{"compound": "Sn3Ge4SeTe6", "space_group": "#160", "system": "P on the Se site, 1 in every 4 substituted", "method": "r2SCAN", "substitution energy [eV]": 1.09}
{"compound": "delta-AuSn", "space_group": "#194", "system": "Pd on the Sn site, doped with 25% palladium", "method": "r2SCAN", "remark": "doubtful", "lattice constant c [Å]": 5.700}
{"compound": "(10-10)-oriented CaNi2 surface", "space_group": "#194", "system": "13.0 Å thick", "method": "SevenNet-0 (machine-learned potential)", "surface energy [J/m2]": 0.81}
{"compound": "Mg2Hg6SeSTe6", "space_group": "#6", "method": "SCAN", "remark": "doubtful: it includes the strain energy of another functional's geometry", "energy of mixing from MgHg3SeTe3 and MgHg3STe3 in the R3m structure [meV/atom]": -1.149}
{"compound": "Al4Ga2AsP5", "space_group": "#1", "method": "HSE06", "onset of strong absorption (10 per μm) [eV]": 3.611, "reflectance at 589 nm [%]": 25.45, "refractive index at 589 nm": 3.036, "extinction coefficient at 589 nm": 0.000, "refractive index at 193 nm": 2.020, "extinction coefficient at 193 nm": 3.047}
{"compound": "LuH2Br", "space_group": "#166", "system": "ultrathin sheet, layer count 2", "method": "HSE06+D3", "calculated smallest direct gap [eV]": 2.795}
{"compound": "(1 1 0)-oriented WPt2Cu surface", "space_group": "#123", "system": "3.9 Å thick", "method": "PBEsol", "density of states within about 0.2 eV of the Fermi level [states/eV per atom]": 0.847}
{"compound": "ZrNb2MoS8", "space_group": "#156", "system": "neutral S vacancy (site 6 of 8), 36-atom supercell, referenced to the pure elements", "method": "r2SCAN+rVV10", "formation energy [eV]": 3.33}